## amorphous InGaZnO4 with 6.9 OH groups/nm², N atom (bonded to 3 C, and to Zn of the surface) of intact adsorbed (3-dimethylaminopropyl)dimethylindium, surface concentration Γ = 0.86 nm⁻²
r²SCAN ΔSCF on r²SCAN+rVV10 geometries results
remark: its lab check passed, but had no case like this; one small patch, and a learned potential made the glass; the surface is metastable, as it has a lower form; partly dissociated, with a bond stretched by over 18%; a bond of the surface opens
core-level N 1s binding energy (from the vacuum level of the adsorbate-free surface, calibrated to one measured line): 404.83 eV

## Al2O3 on (001) germanium, added N atom (bonded to 3 Ge at 1.91 to 1.92 Å; 1.2 Å into the Ge from the interface) at a Ge dangling bond (backed by three Ge) with N in place of the Ge (charge -1; spin moment 1 μB; 1.2 Å into the Ge from the interface) in a stack
r²SCAN ΔSCF on HSE06 geometries results
remark: atoms' shifts narrowly missed their lab check; one small model of the interface; the mean of any spin-split line
core-level N 1s binding energy (from the valence band maximum of Ge, calibrated to one measured line): 396.67 eV

## clean Mo(110), N atom (bonded to 2 C and Zr, and to Mo of the surface; one of 3 alike) of intact adsorbed Zr(NEtMe)4, surface concentration Γ = 0.65 nm⁻²
RPBE ΔSCF on r²SCAN+rVV10 geometries results
remark: its lab check passed, but had no case like this
core-level N 1s binding energy (from the Fermi level, calibrated to one measured line): 398.57 eV

## bare (110) face of GaAs, N atom (bonded to 2 C and Hf; one of 2 alike) of intact adsorbed Hf(NMe2)4, surface concentration Γ = 0.74 nm⁻²
PBEsol ΔSCF on r²SCAN+rVV10 geometries results
remark: its lab check passed, but had no case like this
core-level N 1s binding energy (from the vacuum level of the adsorbate-free surface, calibrated to one measured line): 403.30 eV

## β-Si3N4(0001) with 6.0 NH2 and 6.0 NH per nm², surface N atom (bonded to H and Si, and to Si of the adsorbate; donating an H bond to N; level with the adsorbate-free surface's top heavy atom) beside the adsorbed product of the step N-H* + SiH3(NSi2H6) → N-SiH2(NSi2H6)* + H2, coverage 0.67 per nm²
r²SCAN ΔSCF on r²SCAN+rVV10 geometries results
remark: its lab check passed, but had no case like this; the product may have lower forms
core-level N 1s binding energy (from the vacuum level of the adsorbate-free surface, calibrated to one measured line): 401.46 eV
core-level N 1s binding-energy shift (relative to the substrate's own line): 1.04 eV
initial-state part of the N 1s shift (relative to the substrate's own line): 0.64 eV
final-state (screening) part of the N 1s shift (relative to the substrate's own line): 0.40 eV

## amorphous HfO2 capacitor with TiN(001) electrodes, added N atom (bonded to 3 Hf at 2.01 to 2.21 Å and 1 Ti at 2.37 Å; 2.4 Å into the amorphous HfO2 from the electrode's outer plane) at N on O's site (2.4 Å into the amorphous HfO2 from the electrode's outer plane) in a stack
PBEsol ΔSCF on r²SCAN geometries results
remark: atoms' shifts narrowly missed their lab check; one small model of the interface; the stack has a lower, rebuilt form; includes a wider rearrangement of the stack
core-level N 1s binding energy (from the Fermi level, calibrated to one measured line): 396.66 eV
core-level N 1s binding-energy shift (relative to the mean line inside the electrode without the defect): -0.70 eV
initial-state part of the N 1s shift (relative to the mean line inside the electrode without the defect): -1.07 eV
final-state (screening) part of the N 1s shift (relative to the mean line inside the electrode without the defect): 0.37 eV

## 4H-SiC(11-20) surface covered with nitrided SiO2, N atom (bonded to 3 Si at 1.75 to 1.77 Å; 5.9 Å from the defect's centre; 0.9 Å into the 4H-SiC from the interface) at interstitial H (charge -1; 3.5 Å into the amorphous SiO2 from the interface) in a stack
r²SCAN ΔSCF on HSE06 geometries results
remark: atoms' shifts narrowly missed their lab check; one small model of the interface
core-level N 1s binding energy (from the valence band maximum of 4H-SiC, calibrated to one measured line): 396.18 eV

## bare C54-phase TiSi2(001), N atom (in C6H18N3Ti; bonded to 2 C and Ti, and to Ti of the surface; one of 2 alike) of reacted TiCp(NMe2)3 (split into C6H18N3Ti (on Si and Ti) and C5H5 (on Ti)), surface concentration Γ = 0.64 nm⁻²
r²SCAN ΔSCF on r²SCAN+rVV10 geometries results
remark: its lab check passed, but had no case like this; the thin slab distorts; the surface is metastable, as it has a lower form; other products may be lower
core-level N 1s binding energy (from the Fermi level, calibrated to one measured line): 398.35 eV

## hydroxylated m-HfO2(-111) with 2.3 terminal OH, 2.3 bridging OH and 2.3 H2O per nm², N atom (in C2H7N, which has no bond to the surface; bonded to H and 2 C; accepting an H bond from O, donating an H bond to O) of reacted Hf(NMe2)4 (split into C6H19HfN3 (with H from the slab, on Hf and O) and C2H7N (with H from the slab, with no bond to the surface)), surface concentration Γ = 0.76 nm⁻²
HSE06 ΔSCF on r²SCAN+rVV10 geometries results
remark: its lab check passed, but had no case like this; other products may be lower
core-level N 1s binding energy (from the vacuum level of the adsorbate-free surface, calibrated to one measured line): 404.90 eV

## O-covered Ir(111) (0.25 ML, fcc sites, 2×2), N atom (bonded to 2 C and Si, and to Ir of the surface) of intact adsorbed SiH3(NMe2), surface concentration Γ = 0.98 nm⁻²
r²SCAN ΔSCF on r²SCAN+rVV10 geometries results
remark: its lab check passed, but had no case like this; at best metastable, as a reacted form is lower
core-level N 1s binding energy (from the Fermi level, calibrated to one measured line): 399.07 eV

## hydroxylated m-ZrO2(-111) at a bridging OH coverage of 4.5 nm⁻², N atom (in C6H18N3Ti; bonded to 2 C and Ti, and to Zr of the surface; one of 2 alike) of the adsorbed product of the step O-H* + Ti(NMe2)4 → O-Ti(NMe2)3* + HNMe2, surface concentration Γ = 0.75 nm⁻²
PBEsol ΔSCF on r²SCAN+rVV10 geometries results
remark: its lab check passed, but had no case like this; the product may have lower forms
core-level N 1s binding energy (from the vacuum level of the adsorbate-free surface, calibrated to one measured line): 402.73 eV

## TiN(111) with a full NH adlayer extending the nitrogen sublattice, surface N atom (bonded to 3 Ti, and to Ti of the adsorbate; level with the adsorbate-free surface's top heavy atom) beside the adsorbed product of the step N-Ti(NEtMe)3* + NH3 → N-Ti(NH2)(NEtMe)2* + HNEtMe (earlier: Ti(NEtMe)4 binds at N-H and loses NEtMe as HNEtMe), surface concentration Γ = 1.08 nm⁻²
RPBE ΔSCF on r²SCAN+rVV10 geometries results
remark: its lab check passed, but had no case like this; an idealized termination; the product may have lower forms
core-level N 1s binding energy (from the Fermi level, calibrated to one measured line): 395.92 eV
core-level N 1s binding-energy shift (relative to the substrate's own line): -1.30 eV

## Si(100)-(2×1) with one NH2 and one H coadsorbed on each dimer in a non-alternating arrangement along the row, surface N atom (bonded to 2 H and Si, and to Al of the adsorbate; donating an H bond to N; level with the adsorbate-free surface's top heavy atom) beside intact adsorbed AlMe2(OiPr), surface concentration Γ = 0.85 nm⁻²
r²SCAN ΔSCF on r²SCAN+rVV10 geometries results
remark: its lab check passed, but had no case like this
core-level N 1s binding energy (from the vacuum level of the adsorbate-free surface, calibrated to one measured line): 403.33 eV

## bare (110) face of In0.5Ga0.5As, N atom (in F2N; bonded to 2 F, and to As of the surface) of reacted NF3 (split into F2N (on As) and F (on Ga and In)), surface concentration Γ = 0.69 nm⁻²
PBEsol ΔSCF on r²SCAN+rVV10 geometries results
remark: its lab check passed, but had no case like this; the alloy is an ordered stand-in; other products may be lower; less sure, as electrons probably drifted into a level that the hole pulls down
core-level N 1s binding energy (from the vacuum level of the adsorbate-free surface, calibrated to one measured line): 406.62 eV

## Ru(0001)-p(2×2)-O (θ = 1/4, hcp sites), N atom (in C8H20N2Si; bonded to H, C and Si) of reacted SiH2(NHtBu)2 (split into C8H20N2Si (on O and Ru) and 2 × H (on Ru)), surface concentration Γ = 0.57 nm⁻²
RPBE ΔSCF on r²SCAN+rVV10 geometries results
remark: its lab check passed, but had no case like this; other products may be lower
core-level N 1s binding energy (from the Fermi level, calibrated to one measured line): 397.68 eV

## amorphous SiO2 with 4.1 Si-CH3 groups/nm², N atom (bonded to O and Si of the surface) of adsorbed atomic N, surface concentration Γ = 0.69 nm⁻²
HSE06 ΔSCF on r²SCAN+rVV10 geometries results
remark: its lab check passed, but had no case like this; one small patch, and a learned potential made the glass; at best metastable, as a reacted form is lower; a bond of the surface opens; less sure, as electrons probably drifted into a level that the hole pulls down; about the mean of a spin-split line
core-level N 1s binding energy (from the vacuum level of the adsorbate-free surface, calibrated to one measured line): 404.94 eV

## bare Cu(111), N atom (in NH2; bonded to 2 H, and to 2 Cu of the surface) of the adsorbed product of the step NH3 → NH2* + H* (NH3 dissociates at a bond to H), coverage 1.14 per nm²
RPBE ΔSCF on r²SCAN+rVV10 geometries results
remark: the product may have lower forms
core-level N 1s binding energy (from the Fermi level, calibrated to one measured line): 397.58 eV

## AlN(10-10) with one NH2 adsorbed at each top-layer Al site and one H at each top-layer N site, surface N atom (bonded to 3 H and Al; donating 2 H bonds to Cl, donating an H bond to N; 0.1 Å above the adsorbate-free surface's top heavy atom) beside the adsorbed product of the step N-H* + TiCl4 → N-TiCl3* + HCl, surface concentration Γ = 1.08 nm⁻²
PBEsol ΔSCF on r²SCAN+rVV10 geometries results
remark: its lab check passed, but had no case like this; the product may have lower forms
core-level N 1s binding energy (from the vacuum level of the adsorbate-free surface, calibrated to one measured line): 403.92 eV
core-level N 1s binding-energy shift (relative to the substrate's own line): 2.97 eV

## clean Pt(111), N atom (in H3NSi3; bonded to 3 Si, and to Pt of the surface) of reacted trisilylamine (split into H3NSi3 (on Pt) and 6 × H (on Pt)), surface concentration Γ = 0.94 nm⁻²
PBEsol ΔSCF on r²SCAN+rVV10 geometries results
remark: its lab check passed, but had no case like this; other products may be lower
core-level N 1s binding energy (from the Fermi level, calibrated to one measured line): 397.22 eV

## clean Pd(111), N atom (in F2N; bonded to 2 F, and to Pd of the surface) of reacted NF3 (split into F2N (on Pd) and F (on Pd)), surface concentration Γ = 0.95 nm⁻²
RPBE ΔSCF on r²SCAN+rVV10 geometries results
remark: its lab check passed, but had no case like this; other products may be lower
core-level N 1s binding energy (from the Fermi level, calibrated to one measured line): 400.65 eV

## hydroxyl-covered (0001) face of alpha-Al2O3 bearing 15.3 bridged OH groups per square nanometre, N atom (bonded to C and Ta; accepting an H bond from O) of intact adsorbed Ta(NtBu)(NMe2)3, surface concentration Γ = 0.73 nm⁻²
r²SCAN ΔSCF on r²SCAN+rVV10 geometries results
remark: its lab check passed, but had no case like this
core-level N 1s binding energy (from the vacuum level of the adsorbate-free surface, calibrated to one measured line): 400.77 eV

## bare (10-10) face of GaN, surface N atom (bonded to 3 Ga, and to Si of the adsorbate; 0.2 Å above the adsorbate-free surface's top heavy atom) beside intact adsorbed Si2Cl6, surface concentration Γ = 1.01 nm⁻²
HSE06 ΔSCF on r²SCAN+rVV10 geometries results
remark: its lab check passed, but had no case like this; partly dissociated, with a bond stretched by over 18%; at best metastable, as a reacted form is lower
core-level N 1s binding energy (from the vacuum level of the adsorbate-free surface, calibrated to one measured line): 402.84 eV
core-level N 1s binding-energy shift (relative to the substrate's own line): 1.05 eV

## clean Al(111), N atom (in C6H14N; bonded to 2 C, and to Al of the surface) of the adsorbed product of the step SiH3(NiPr2) → SiH3* + NiPr2*, surface concentration Γ = 0.91 nm⁻²
PBEsol ΔSCF on r²SCAN+rVV10 geometries results
remark: its lab check passed, but had no case like this; the product may have lower forms
core-level N 1s binding energy (from the Fermi level, calibrated to one measured line): 397.27 eV